P-doped Ir(100) (one substitutional P in the topmost layer), P relaxes off the site / BEEF-vdW on rescaled rev-vdW-DF2 geometries (remark: the same calculation in rev-vdW-DF2 missed its lab check on pure metals; the real surface reconstructs, unlike this one) / substitution energy (P taken from gaseous PH3 minus 3/2 H2, Ir returned to solid Ir): -1.84 eV / segregation energy (from the like site 3.8 Å deep, negative if this site is favored): -3.06 eV
C6H7O7(1−) (solvent: water), singlet, protonated at alcohol O and carboxyl O ×2; ligand, in any protonation state: citrate / ωB97M-V/SMD//B3LYP-D4 with no outer waters / HOMO energy: -9.639 eV / LUMO energy (may be a diffuse state): 0.907 eV / continuum solvation energy: -311.9 kJ/mol / dipole moment (about the center of mass): 9.25 D
amorphous In-Ga-Zn-O (In:Ga:Zn = 5:1:6), O atom (bonded to 3 In and 1 Zn at 1.93 to 2.41 Å), defect-free, quenched sample 4 / LAK on r2SCAN geometries (remark: such values missed their lab check; a learned potential made the glass; the sign means little, as η is near 1) / quadrupole coupling C_Q of ¹⁷O: -2.14 MHz
SiO2 (amorphous), one Kr atom / r2SCAN+rVV10 (remark: not checked against measurements; a learned potential made the glass) / solution energy at the lowest site (from the free gas, negative if bound, median over 5 cells): -0.29 eV / solution energy at the lowest site with zero-point energy (from the free gas, negative if bound, median over 5 cells): -0.28 eV
indium gallium zinc oxide (InGaZnO4) [P2/m, no. 10], H interstitial paired with interstitial O (H_i–O_i), with its cations ordered, in its lowest form at each charge / DD-r2SCAN (remark: not checked against measurements) / lowest principal value of the elastic dipole (positive if it expands the crystal) (charge +1, Fermi level at the valence band top): 9.9 eV / middle principal value of the elastic dipole (positive if it expands the crystal) (charge +1, Fermi level at the valence band top): 15.3 eV / highest principal value of the elastic dipole (positive if it expands the crystal) (charge +1, Fermi level at the valence band top): 24.0 eV
indium monophosphide (InP) [F-43m, no. 216], substitutional Bi solute on the P site at a coherent (111) twin boundary, a rotation twin, charge 0 / HSE06 on r2SCAN geometries (VASP) (remark: not checked against measurements) / segregation energy (on the site nearest the fault plane, negative if bound): -0.006 eV
bare (100) face of TiN, reaction AlHMe2 → C2H6Al* + H* (by C-H scission, on the surface's metal atoms; AlHMe2 = hydridodimethylaluminium), 1.16 nm² cell / r2SCAN+rVV10 (remark: this method missed its lab check on barriers) / activation barrier (from the adsorbed state): 1.84 eV / transition-state energy (relative to the separated reactants): -0.74 eV
alpha-aluminum(III) oxide [R-3c, no. 167], Ge replacing Al paired with a H interstitial (Ge_Al–H_i), charge +1, spin 1/2, about C1 symmetry, nucleus: O with 1 H at 0.99 Å and 3 Al at 1.90 to 2.08 Å, 2.45 Å from the atom with the most spin / r2SCAN on HSE06 geometries (remark: this charge is never the stable one; in a test radical the isotropic part was over 25% off the all-electron value) / isotropic ¹⁷O hyperfine coupling a: -90.7 MHz / axial ¹⁷O hyperfine coupling b (A∥ = a + 2b): -3.20 MHz